Calculated properties

Tl₄VCl₇ (C2/m)
functional: r2SCAN+U+rVV10 shifted to the HSE06 gap
long-wavelength index of refraction: 2.04
high-frequency dielectric constant: 4.16
refractive index at a wavelength of 589 nm: 2.15
long-wavelength birefringence: 0.100
birefringence at 589 nm: 0.181
optical absorption edge at 1 μm⁻¹ (direct transitions only): 2.30 eV

FrPdTe (C2/m)
functional: r2SCAN+rVV10
mean atoms-in-molecules (AIM) charge on Fr: 0.76 e
mean atoms-in-molecules (AIM) charge on Pd: -0.27 e
mean atoms-in-molecules (AIM) charge on Te: -0.49 e